When sodium neodymium oxide (NaNdO2) (space group No. 166) is calculated with DFT (r2SCAN), the formation energy is -2.82 eV/atom.
When iron phosphide (Fe53P) (space group No. 155) is calculated with DFT (r2SCAN), the shear modulus of elasticity is 52 GPa and the elastic modulus is 141 GPa.